DFT results

HSE06 gives O-deficient site (V_O) with added F close to the a-Al$_2$O$_3$/a-SiO$_2$ interface (0.5 Å into the amorphous Al2O3 from interface 2) (remark: one site in one model) a net spin moment (charge state +1) of 0.00 μB, a length of the F atom's shortest bond, to Al (charge state +1) of 1.771 Å and an intrinsic atomic orbital (IAO) charge of the F atom (charge state +1) of -0.48 e. rev-vdW-DF2 predicts that the band of the Al-O stretch of OH bonded to two Al (mixed with the bend of OH bonded to two Al; the lower in wavenumber of 2 such; one mode per cell) at the reacting site after the step O-H* + Hf(MeCp)2Me(OMe) → O-Hf(MeCp)2(OMe)* + CH4 on hydroxylated α-Al$_2$O$_3$(0001) (15.3 bridging OH/nm²) (1.4 nm² cell) (remark: not checked against measurements; the product may have lower forms; less sure, as it couples to atoms that were held) has an infrared intensity (per cell, field normal to the surface) of 8.4 km/mol. r²SCAN+rVV10 on r²SCAN geometries predicts that the recoil ejection of O from the surface of initially bare Al(110), then modified (added O: 2.2 per nm²) (kick along the outward normal to the O atom, which has 3 O-Al bonds to the surface and is outermost, 0.90 nm² cell at 0 K) (remark: the same calculation in r2SCAN missed its lab check on differences between elements' cohesive energies) has a frozen-atom removal energy (to take neutral O far away with every atom frozen) of 7.46 eV. r²SCAN+rVV10 predicts that the band of the up-and-down vibration of H bonded to three Ru (one mode per cell) at the reacting site after the step SiHMe3 → SiMe3* + H* on bare Ru(0001) (1.0 nm² cell) (remark: such values missed their lab check in r2SCAN+rVV10; the product may have lower forms) has a harmonic wavenumber of 1197 cm-1 and a harmonic wavenumber with D in place of H of 849 cm-1.